Simulation summary

r2SCAN+rVV10 gives antipolar orthorhombic (Pbca) ZrO2 doped with 6.25 cat.% Gd, charge-compensated by oxygen vacancies on 1.56% of the O sites (coherent with the (111) plane of the polar phase at +3% biaxial strain, in its own most stable orientation, one SQS supercell (Zr30Gd2O63)) an average Bader charge of Gd of 2.22 e, an average Bader charge of Zr of 2.69 e and an average Bader charge of O of -1.35 e.